Simulation summary

When one Kr atom in amorphous phase of SnO2 (deepest energy well in a single cell, centered 2.28 Å from the closest atom of the undisturbed matrix, with a closest contact of 2.65 Å between Kr and O) is calculated with rev-vdW-DF2 on r²SCAN+rVV10 geometries (remark: not checked against measurements; a learned potential made the glass), the E(host + dissolved gas) − E(host) − E(free gas) is 1.68 eV.
We ran PBEsol on r²SCAN geometries on Na interstitial in a-Ru50Zr50 (seeded in the largest open-volume sites and relaxed, site-averaged) (remark: not checked against measurements; a learned potential made the glass) and found that its heat of solution relative to bulk Na is 1.97 eV and its solution energy at the saddle point of the lowest-barrier hop, relative to bulk Na is 3.43 eV.
We ran DFT (r2SCAN) on an extra In atom in amorphous CaMgSi2O6 (charge 0, mean over cells' lowest sites) (remark: not checked against measurements; a learned potential made the glass) and found that its heat of solution relative to bulk In is 2.53 eV and its dissolution energy with respect to a free In atom is 0.13 eV.
When O trapped at a vacancy of Ti in Ti2AlN (P63/mmc) (O next to 3 Al and 1 Ti, including the vacancy's formation, O taken from H2O with release of H2, removed Ti referred to the pure element) is calculated with RPBE on rescaled r²SCAN geometries (remark: not checked against measurements), the solution energy without ZPE correction is 2.34 eV and the ZPE-corrected solution energy (ZPE from r2SCAN) is 2.13 eV.
When an Al substitutional on N in NTa (P-62m, no. 189) (chemical-potential range limited by precipitation of the pure elements or by vacancies forming spontaneously, without other compounds as competing phases) is calculated with PBEsol on r²SCAN geometries (remark: not checked against measurements; may not be converged with the cell's size), the Al impurity formation energy in the Ta-rich limit, referenced to bulk Al is 6.32 eV and the Al impurity formation energy in the N-rich limit, referenced to bulk Al is 9.01 eV.
We ran r²SCAN on r²SCAN+rVV10 geometries on one Ne atom in amorphous phase of LaAlO3 (deepest energy well in a single cell, centered 2.4 Å from the closest atom of the undisturbed matrix, with a closest contact of 2.60 Å between Ne and O) (remark: not checked against measurements; a learned potential made the glass) and found that its E(host + dissolved gas) − E(host) − E(free gas) is 0.30 eV.
We ran PBE0-D3(BJ) on r²SCAN+rVV10 geometries on one Kr atom in amorphous phase of La2Si2O7 (deepest energy well in a single cell, centered 2.49 Å from the closest atom of the undisturbed matrix, with a closest contact of 2.70 Å between Kr and O) (remark: not checked against measurements; a learned potential made the glass) and found that its E(host + dissolved gas) − E(host) − E(free gas) is 1.01 eV.
When interstitial B in Ni2Al3 (P-3m1) (most stable site, B taken from B2H6 with release of H2) is calculated with RPBE on rescaled r²SCAN geometries (remark: not checked against measurements; the lowest interstitial has a host atom off its site, which may take a high barrier to reach; in the undisturbed crystal it would dissolve less, bind to vacancies more strongly and perhaps move faster), the solution energy without ZPE correction is 1.88 eV and the ZPE-corrected solution energy (ZPE from r2SCAN) is 1.50 eV.
When the H interstitial in CoSi (P2_13, no. 198) (lowest-energy site, H coordinated by 3 Co and 3 Si, relative to gas-phase H2) is calculated with r²SCAN+rVV10 on rescaled r²SCAN geometries (remark: not checked against measurements), the solution energy without ZPE correction is 0.84 eV and the ZPE-corrected solution energy (ZPE from r2SCAN) is 0.92 eV.
We ran optB86b-vdW on r²SCAN geometries on a Ge substitutional on Pd in Pd2Si (P-62m, no. 189) (energetically preferred site among the inequivalent ones) (remark: not checked against measurements) and found that its dissolution energy of Ge with elemental bulk Ge and Pd as reference states is 1.73 eV.
When the bound B–vacancy pair, with the vacancy on the Ta site, in NTa2 (P-31m, no. 162) (5 Ta and 2 N around B, counting Ta vacancy formation relative to pure Ta, B chemical potential set by its α-rhombohedral phase) is calculated with PBEsol on rescaled r²SCAN geometries (remark: not checked against measurements; a site further from the vacancy may bind it more), the solution energy without ZPE correction is 2.88 eV.
We ran DD-PBE0 on r²SCAN geometries on an extra Co atom in amorphous Sc2O3 (charge +3, Fermi level at mid-gap, mean over cells' lowest sites) (remark: not checked against measurements; a learned potential made the glass) and found that its dissolution energy with respect to a free Co atom is -2.36 eV.
When a Be substitutional on C in CW2 (P-31m, no. 162) (most stable of the symmetry-inequivalent sites, chemical-potential limits from the pure elements or the onset of spontaneous vacancies, other compounds neglected) is calculated with PBEsol on r²SCAN geometries (remark: not checked against measurements), the Be impurity formation energy in the W-rich limit, referenced to bulk Be is 1.54 eV and the Be impurity formation energy in the C-rich limit, referenced to bulk Be is 1.75 eV.
When Nb on Ta's site in TaSi2 (P6222) (rich limits set by the pure elements or spontaneous vacancies, ignoring other compounds) is calculated with PBEsol on r²SCAN geometries (remark: not checked against measurements), the Nb impurity formation energy in the Ta-rich limit, referenced to bulk Nb is -0.24 eV and the Nb impurity formation energy in the Si-rich limit, referenced to bulk Nb is -1.99 eV.
When one N2 molecule in amorphous phase of Ta3N5 (min.-energy site, 1 cell, d(center–nearest atom) = 1.84 Å in pristine glass, min. contact d(N···N) = 2.31 Å) is calculated with r²SCAN on r²SCAN+rVV10 geometries (remark: not checked against measurements; a learned potential made the glass; bonds of the glass change; for the intact gas, which may also react with the glass), the E(host + dissolved gas) − E(host) − E(free gas) is 1.57 eV.
When a Sc substitutional on Ti in Si2Ti (Cmcm, no. 63) (chemical-potential range limited by precipitation of the pure elements or by vacancies forming spontaneously, without other compounds as competing phases) is calculated with RPBE on r²SCAN geometries (remark: not checked against measurements), the Sc impurity formation energy in the Ti-rich limit, referenced to bulk Sc is 0.00 eV and the Sc impurity formation energy in the Si-rich limit, referenced to bulk Sc is -1.38 eV.
When a single Rh impurity atom in low-density glassy SiO2 (q = +2 e, Fermi level in mid-gap, arithmetic mean over the global-minimum sites of the cells) is calculated with PBEsol on r²SCAN geometries (remark: not checked against measurements; the glass is a bond-switching model), the heat of solution relative to bulk Rh is 6.98 eV and the dissolution energy with respect to a free Rh atom is 0.31 eV.
We ran DD-PBE0 on r²SCAN geometries on an extra Ni atom in amorphous MgSiO3 (charge -1, Fermi level at mid-gap, mean over cells' lowest sites) (remark: not checked against measurements; a learned potential made the glass) and found that its dissolution energy with respect to a free Ni atom is 0.64 eV.
We ran optB86b-vdW on r²SCAN geometries on a Ga substitutional on N in N5Ta4 (I4/m, no. 87) (most stable of the symmetry-inequivalent sites, chemical-potential limits from the pure elements or the onset of spontaneous vacancies, other compounds neglected) (remark: not checked against measurements) and found that its Ga impurity formation energy in the Ta-rich limit, referenced to bulk Ga is 2.52 eV and its Ga impurity formation energy in the N-rich limit, referenced to bulk Ga is 4.56 eV.
We ran DFT (r2SCAN) on a Ta substitutional on Ir in IrSi (Pnma, no. 62) (chemical-potential range limited by precipitation of the pure elements or by vacancies forming spontaneously, without other compounds as competing phases) (remark: not checked against measurements) and found that its Ta impurity formation energy in the Ir-rich limit, referenced to bulk Ta is 0.83 eV and its Ta impurity formation energy in the Si-rich limit, referenced to bulk Ta is -0.63 eV.
When a Na substitutional on Hf in CHf (Fm-3m, no. 225) (chemical-potential range limited by precipitation of the pure elements or by vacancies forming spontaneously, without other compounds as competing phases) is calculated with DFT (r2SCAN) (remark: not checked against measurements), the Na impurity formation energy in the Hf-rich limit, referenced to bulk Na is 6.51 eV and the Na impurity formation energy in the C-rich limit, referenced to bulk Na is 5.07 eV.
We ran DFT (r2SCAN) on a Ca substitutional on Ta in B2Ta (P6/mmm, no. 191) (remark: not checked against measurements; the ideal crystal is unstable in this method) and found that its dissolution energy of Ca with elemental bulk Ca and Ta as reference states is 0.29 eV.
We ran RPBE on r²SCAN geometries on an In substitutional on C in AlCV2 (P6_3/mmc, no. 194) (remark: not checked against measurements) and found that its defect formation energy of dissolved In, carbon chemical potential from diamond, In from its bulk is 8.78 eV.
When an extra Ni atom in amorphous Y2O3 (charge 0, mean over cells' lowest sites) is calculated with r²SCAN+rVV10 on r²SCAN geometries (remark: not checked against measurements; a learned potential made the glass; the glass settled further in some cells), the heat of solution relative to bulk Ni is 1.26 eV and the dissolution energy with respect to a free Ni atom is -3.58 eV.